First-principles data

Calculations on P21/c ZrO2 with 6.25% of the cations replaced by La, charge-balanced by O vacancies at 1.56% site concentration (film constrained in plane to the (111) net of the polar phase, biaxially strained by -3%, own lowest-energy orientation, alloy modeled by one Zr30La2O63 SQS) with r²SCAN+rVV10 yield an effective coordination number of La of 6.2, a mean bond length of La of 2.362 Å, an effective coordination number of Zr of 6.4, a mean bond length of Zr of 2.125 Å, an effective coordination number of O of 3.3 and a mean bond length of O of 2.131 Å. With r²SCAN+rVV10, we obtain for antipolar orthorhombic (Pbca) ZrO2 with La on 12.5% of the cation sites and Ta on 12.5% of the cation sites (stress-free, one quasi-random Zr24La4Ta4O64 cell) an effective coordination number of La of 6.8, a mean bond length of La of 2.374 Å, an effective coordination number of Zr of 6.7, a mean bond length of Zr of 2.156 Å, an effective coordination number of Ta of 6.5 and a mean bond length of Ta of 2.045 Å. Calculations on ZrO2 in the monoclinic P21/c phase with cation-site fractions of 12.5% La and 6.25% Ti and a compensating O-site vacancy fraction of 3.12% (fully relaxed, single Zr26La4Ti2O62 SQS) with r²SCAN+rVV10 yield an effective coordination number of La of 6.4, a mean bond length of La of 2.394 Å, an effective coordination number of Zr of 6.5, a mean bond length of Zr of 2.138 Å, an effective coordination number of Ti of 5.3 and a mean bond length of Ti of 1.968 Å. Calculations on t-phase Hf0.5Zr0.5O2 (P42/nmc) with 12.5% La (cation-site basis) and 3.12% compensating O vacancies (O-site basis) (film constrained in plane to the (111) net of the polar phase, biaxially strained by +2%, own lowest-energy orientation, alloy modeled by one Hf14Zr14La4O62 SQS) with r²SCAN+rVV10 (remark: the tetragonal cell is distorted, and is tetragonal only on average) yield an effective coordination number of La of 7.7, a mean bond length of La of 2.459 Å, an effective coordination number of Hf of 6.5, a mean bond length of Hf of 2.142 Å, an effective coordination number of Zr of 6.3 and a mean bond length of Zr of 2.142 Å.